Formula, Symmetry, System, Method, Remark, Result
AlZr4N3, P63/mmc, interstitial S, r2SCAN, -, binding energy Eb of one inserted S atom 0.37 eV; change in cell volume induced by one extra sulfur atom 12.7 Å3; net cell magnetic moment change ΔM for one added S atom 0.00 μ_B
Fe7Pt6, R-3m, interstitial S, r2SCAN, -, binding energy Eb of one inserted S atom -1.80 eV; change in cell volume induced by one extra sulfur atom 23.1 Å3; net cell magnetic moment change ΔM for one added S atom 0.47 μ_B
Sr₄Pd₅Zn₃, P6̄m2, S in an interstitial position (Sᵢ), r2SCAN, "with one Zn atom pushed out of its site, with the framework broken", binding energy Eb of one inserted S atom 1.52 eV
Hg2ZnSe3, Cc, interstitial S, r2SCAN+rVV10, -, binding energy Eb of one inserted S atom -1.17 eV; change in cell volume induced by one extra sulfur atom 20.3 Å3; net cell magnetic moment change ΔM for one added S atom 0.00 μ_B
HfTi₂N₂, Immm, S in an interstitial position (Sᵢ), r2SCAN, -, binding energy Eb of one inserted S atom 1.42 eV; change in cell volume induced by one extra sulfur atom 9.4 Å3; net cell magnetic moment change ΔM for one added S atom 0.00 μ_B
Ta₂GaC MAX phase, P6₃/mmc, S in an interstitial position (Sᵢ), r2SCAN, -, binding energy Eb of one inserted S atom -1.64 eV; change in cell volume induced by one extra sulfur atom 17.1 Å3; net cell magnetic moment change ΔM for one added S atom 0.00 μ_B
ZrTi₄N, C2/c, S in an interstitial position (Sᵢ), r2SCAN, -, binding energy Eb of one inserted S atom 2.44 eV; change in cell volume induced by one extra sulfur atom 15.1 Å3; net cell magnetic moment change ΔM for one added S atom 0.00 μ_B
Mg₁₇GaAl₁₁, Cm, S in an interstitial position (Sᵢ), r2SCAN, -, binding energy Eb of one inserted S atom 0.50 eV; change in cell volume induced by one extra sulfur atom 28.9 Å3; net cell magnetic moment change ΔM for one added S atom 0.00 μ_B